DFT results

Calculations on F₆SnTi in R3̄ with r2SCAN+rVV10 yield a formation energy from the elements of -3.2 eV per atom.

Calculations on KCu5Te3 in P3m1 with r2SCAN+rVV10 yield a volumetric mass density of 6.33 g/cc, an energy of cohesion of 3.38 eV per atom and an electronic DOS g(E_F) of 0.143 per eV per atom.

With r²SCAN, we obtain for Lu₂O₂Te in P3̄m1 a formation energy from the elements of -3.1 eV per atom.

With HSE, we obtain for Cd₃Cl₂Te₂ in I2₁3 a calculated min. direct gap of 2.63 eV.